Simulation summary

Formula  Space group  System  experiment  Method  Calculated smallest direct gap [eV]
monoclinic CaTlSbBr2Cl4  No. 5  -  -  HSE  3.895
monoclinic antimony sesquioxide (Sb2O3)  No. 14  (010) in-plane biaxial strain of -3.6%  unstrained Sb2O3 (orthorhombic, Pccn): optical gap 3.3 eV  DD-RSH-CAM  4.037